Computed values

CN* → C* + N* on Ir(211) | RPBE//rev-vdW-DF2 | ETS − EIS, with the adsorbed reactant as initial state: 1.14 eV
SiH3Cl(a) → SiH2Cl(a) + H(a) on the Cu(111) facet | optB88-vdW//rev-vdW-DF2 (remark: the same calculation in rev-vdW-DF2 missed its lab check) | ETS − EIS, with the adsorbed reactant as initial state: 0.04 eV | apparent activation energy relative to the gas-phase reactant: -0.23 eV
the reaction SiClI2* → SiI2* + Cl* on Si-terminated hexagonal MoSi2(10-11) | RPBE//rev-vdW-DF2 (remark: the surface itself rearranges) | ETS − EIS, with the adsorbed reactant as initial state: 0.51 eV
*NH3 → *NH2 + *H on CH2CHCH2*-precovered Mo(110), 2.7 CH2CHCH2* nm⁻², cell cross-section 1.12 nm^2 | r2SCAN+rVV10//rev-vdW-DF2 (remark: the same calculation in rev-vdW-DF2 missed its lab check on clean surfaces' barriers; the barrier may be too high, as the path starts above the reactants' lowest state) | ETS − EIS, with the adsorbed reactant as initial state: 0.86 eV | reverse barrier referenced to the products adsorbed separately: 1.90 eV | ΔΔE_TS (covered − clean, each vs. gas phase): 0.36 eV
elementary step cyclo[CH2CH2CHCHCH]* → CpH* + H* over Ru(10-15) | r2SCAN+rVV10//rev-vdW-DF2 (remark: the same calculation in rev-vdW-DF2 missed its lab check) | ETS − EIS, with the adsorbed reactant as initial state: 0.14 eV
CH2C(C)O(a) → CH2CO(a) + C(a) on the rhodium (111) surface | optB88-vdW//rev-vdW-DF2 (remark: the same calculation in rev-vdW-DF2 missed its lab check) | ETS − EIS, with the adsorbed reactant as initial state: 0.54 eV
SiI3N(CH3)2(ads) → N(CH3)2(ads) + SiI3(ads) on TiSi(210) (Si termination, cell axes b < c < a) | rev-vdW-DF2 (remark: this method missed its lab check; only an estimate, as no saddle converged; further bonds break past the saddle) | ETS − EIS, with the adsorbed reactant as initial state: 0.63 eV | apparent activation energy relative to the gas-phase reactant: -0.74 eV
surface reaction Ti(NH2)I2_ads → Ti(NH2)I_ads + I_ads on TiN(100), N/Ti termination | r2SCAN+rVV10//rev-vdW-DF2 (remark: the same calculation in rev-vdW-DF2 missed its lab check) | ETS − EIS, with the adsorbed reactant as initial state: 0.54 eV
reaction Ta(NH3)Cp(CO)2* → Ta(NH3)Cp(CO)* + CO* on N-terminated ε-TaN(10-11) | RPBE//rev-vdW-DF2 (remark: a bond is so stretched that an adsorbate may be little more than its pieces; a pose with a barely broken bond is lower; the barrier may be far too high, as the path may not begin at the reactant's lowest pose; an earlier saddle may be higher) | ETS − EIS, with the adsorbed reactant as initial state: 0.38 eV
dissociation of adsorbed cyclo[CCHCHCHCH] into cyclo[CCCHCHCH]* and H* on Al/Sc-terminated Al3Sc(111) | r2SCAN+rVV10//rev-vdW-DF2 (remark: the same calculation in rev-vdW-DF2 missed its lab check) | ETS − EIS, with the adsorbed reactant as initial state: 1.32 eV
cyclo[CH(SiI2)CHCHCHCH]* → Cp* + SiI2* on Ni-terminated δ-Ni2Si(100) (* = adsorbed, axes b < a < c) | r2SCAN+rVV10//rev-vdW-DF2 (remark: the same calculation in rev-vdW-DF2 missed its lab check) | ETS − EIS, with the adsorbed reactant as initial state: 1.68 eV
Pt(CH3)2(CO)* → Pt(CH3)2* + CO* on Si-terminated PtSi(011) (b < a < c) | rev-vdW-DF2 (remark: this method missed its lab check) | ETS − EIS, with the adsorbed reactant as initial state: 0.36 eV
reaction Mo(N(CH3)2)4* → Mo(N(CH3)2)3* + N(CH3)2* on Mo/N-terminated β-Mo2N(001) | RPBE//rev-vdW-DF2 | ETS − EIS, with the adsorbed reactant as initial state: 0.14 eV | apparent activation energy relative to the gas-phase reactant: -0.33 eV
the reaction Al(N(CH3)2)Cl2* → AlCl2* + N(CH3)2* on Al/Rh-terminated RhAl(110) | optB88-vdW//rev-vdW-DF2 (remark: the same calculation in rev-vdW-DF2 missed its lab check) | ETS − EIS, with the adsorbed reactant as initial state: 0.77 eV | apparent activation energy relative to the gas-phase reactant: -1.66 eV
the reaction Al(acac)(CH3)* → Al(acac)* + CH3* on Al/Co-terminated CoAl(110), acac: acetylacetonate | rev-vdW-DF2 (remark: this method missed its lab check; the program warned about an electronic state) | ETS − EIS, with the adsorbed reactant as initial state: 0.54 eV
SiH2F* → SiHF* + H* on C49 TiSi2(021) (Si-terminated, a < c < b setting) | optB88-vdW//rev-vdW-DF2 (remark: the same calculation in rev-vdW-DF2 missed its lab check; the surface itself rearranges) | ETS − EIS, with the adsorbed reactant as initial state: 0.50 eV
elementary step CHCC* → CH* + C2* on NiAl(110) with mixed Al/Ni termination | rev-vdW-DF2 (remark: this method missed its lab check) | ETS − EIS, with the adsorbed reactant as initial state: 1.33 eV
reaction Ti(C6H6)* → Ti* + C6H6* on Al-terminated γ-TiAl(110) | RPBE//rev-vdW-DF2 (remark: may include the slab's own magnetism) | ETS − EIS, with the adsorbed reactant as initial state: 2.05 eV
reaction Ru(acac)3* → Ru(CH3C(O)CC(CH3)O)(acac)2* + H* on Al-terminated RuAl(100) precovered with 1.2 acac per nm², 1.61 nm² cell, acac: acetylacetonate | r2SCAN+rVV10//rev-vdW-DF2 (remark: the same calculation in rev-vdW-DF2 missed its lab check on clean surfaces' barriers; the barrier may be too high, as the path starts above the reactants' lowest state) | ETS − EIS, with the adsorbed reactant as initial state: 2.36 eV | ΔΔE_TS (covered − clean, each vs. gas phase): -0.28 eV
the reaction SiH3N(C(CH3)(NCH3))(CH3)* → SiH2N(C(CH3)(NCH3))(CH3)* + H* on Co/Si-terminated CoSi(100) | optB88-vdW//rev-vdW-DF2 (remark: the same calculation in rev-vdW-DF2 missed its lab check; it probably has a faster way to split) | ETS − EIS, with the adsorbed reactant as initial state: 0.07 eV | apparent activation energy relative to the gas-phase reactant: -2.58 eV
elementary step SiN* → N* + Si* on the Si-terminated Mo3Si(110) slab | rev-vdW-DF2 (remark: this method missed its lab check) | ETS − EIS, with the adsorbed reactant as initial state: 0.76 eV